Calculations on Bi$_2$PtO$_5$ (Immm, No. 71) (no spin) with r²SCAN+rVV10 yield a ρ$_{calc}$ of 10.63 g/cm3, a cohesive energy of the solid of 4.24 eV atom⁻¹ and a Fermi-level density of states of 0.276 per eV per atom.

With r²SCAN, we obtain for Cr$_2$ZnGe (Fm$\bar{3}$m, No. 225) a ρ$_{calc}$ of 6.88 g/cm3, a formation energy with respect to competing phases of 30 meV/atom, a cohesive energy of the solid of 3.10 eV atom⁻¹ and a Fermi-level density of states of 0.36 per eV per atom.

With r²SCAN, we obtain for LuScCr$_4$Si$_4$ (P4/mmm, No. 123) a ρ$_{calc}$ of 5.62 g/cm3, a formation energy with respect to competing phases of 4 meV/atom, a cohesive energy of the solid of 4.59 eV atom⁻¹ and a Fermi-level density of states of 0.43 per eV per atom.

Calculations on PbNiO$_3$ (Fd$\bar{3}$m, No. 227) with r²SCAN yield a ρ$_{calc}$ of 8.81 g/cm3, a formation energy with respect to competing phases of 240 meV/atom, a cohesive energy of the solid of 4.05 eV atom⁻¹ and a Fermi-level density of states of 0.49 per eV per atom.

With r²SCAN+U, we obtain for Li$_3$Fe$_2$(PO$_4$)$_3$ (P2$_1$/c, No. 14) a ρ$_{calc}$ of 3.12 g/cm3 and a formation energy with respect to competing phases of -6 meV/atom.

Calculations on Hf$_2$PS$_2$ (P6$_3$/mmc, No. 194) with r²SCAN+rVV10 yield a ρ$_{calc}$ of 7.26 g/cm3, a cohesive energy of the solid of 6.23 eV atom⁻¹ and a Fermi-level density of states of 0.359 per eV per atom.

With r²SCAN+rVV10, we obtain for Ge3C3Sb2 (P3m1) a ρ$_{calc}$ of 4.83 g/cm3, a formation energy with respect to competing phases of 60 meV/atom, a cohesive energy of the solid of 5.05 eV atom⁻¹ and a Fermi-level density of states of 0.05 per eV per atom.

Calculations on Cs$_2$BaSi$_4$ (P2$_1$3, No. 198) (no spin) with r²SCAN yield a ρ$_{calc}$ of 3.42 g/cm3 and a cohesive energy of the solid of 3.41 eV atom⁻¹.

Calculations on Cu$_2$Ta$_2$Se$_5$ (Cmcm, No. 63) with r²SCAN+rVV10 yield a ρ$_{calc}$ of 8.22 g/cm3, a formation energy with respect to competing phases of 164 meV/atom, a cohesive energy of the solid of 4.83 eV atom⁻¹ and a Fermi-level density of states of 0.44 per eV per atom.

With r²SCAN+rVV10, we obtain for Cu$_2$Se$_3$ (P$\bar{1}$, No. 2) a ρ$_{calc}$ of 5.57 g/cm3, a formation energy with respect to competing phases of 78 meV/atom, a cohesive energy of the solid of 3.36 eV atom⁻¹ and a Fermi-level density of states of 0.48 per eV per atom.

Calculations on YSi$_2$N$_3$ (C2/m, No. 12) with r²SCAN yield a ρ$_{calc}$ of 3.98 g/cm3, a formation energy with respect to competing phases of 59 meV/atom and a cohesive energy of the solid of 6.03 eV atom⁻¹.

Calculations on CuMoO$_3$ (P$\bar{1}$, No. 2) with r²SCAN yield a ρ$_{calc}$ of 4.64 g/cm3, a formation energy with respect to competing phases of 102 meV/atom and a cohesive energy of the solid of 5.17 eV atom⁻¹.

Calculations on Sr$_8$Ni$_4$O$_{15}$ (Pmmm, No. 47) with r²SCAN yield a ρ$_{calc}$ of 5.51 g/cm3, a formation energy with respect to competing phases of 30 meV/atom, a cohesive energy of the solid of 5.06 eV atom⁻¹ and a Fermi-level density of states of 0.24 per eV per atom.

With r²SCAN+rVV10, we obtain for RhSb (Pnma) a ρ$_{calc}$ of 10.14 g/cm3, a cohesive energy of the solid of 4.84 eV atom⁻¹ and a Fermi-level density of states of 0.359 per eV per atom. When RhSb (Pnma) is measured, the density is 10.27 g/cm³ (MnP type, bracketed value, consistent with X-ray cell).

With r²SCAN, we obtain for In$_2$MoO$_3$ (P1, No. 1) a ρ$_{calc}$ of 6.79 g/cm3, a formation energy with respect to competing phases of 36 meV/atom, a cohesive energy of the solid of 4.70 eV atom⁻¹ and a Fermi-level density of states of 0.16 per eV per atom.

With r²SCAN, we obtain for Sc$_2$O$_3$ (Pmma, No. 51) a ρ$_{calc}$ of 3.81 g/cm3 and a cohesive energy of the solid of 7.05 eV atom⁻¹. Measurements on Sc2O3 (Ia-3) find a density of 3.88 g/cm³ and a cohesive energy of 7.07 eV per atom (heats of formation).